First-principles data

Y8Bi3SbTe4 (#166) | r2SCAN+rVV10 | formation energy: -1.4 eV/atom
AgNbMoO6 (#163) | r2SCAN | formation energy: -2.0 eV/atom